DFT results

compound	space group	method	remark	electron effective mass m* [m0]
orthorhombic InAl5As6	C222	LDA	doubtful	0.38
rhombohedral MgLa2ZrO6	R3	PBEsol	-	2.32
orthorhombic K3Na6AsP2	Immm	MVS	-	0.19
monoclinic K5CuO4	C2/m	PBEsol	-	5.14
orthorhombic RbKGaF5	Pmmm	TM	-	0.58
hexagonal CsNaS	P-6m2	SCAN	-	0.33
rhombohedral Lu2Y2GaN5	R-3m	optB88-vdW	doubtful: the cell isn't fully relaxed	0.27
monoclinic Mg2ZrS4	C2/m	LDA	doubtful	0.63